Formula & Symmetry & System & Theory & Remark & Average electron effective mass [m_e] \\
\hline
Sr2GeAs2 & P2_1/c & - & DFT-r2SCAN & - & 0.45 \\
TiS3 & Cmcm & sheet, 2 layers & rVV10 & doubtful: the gap is so narrow that the bands may be inverted & 0.66 \\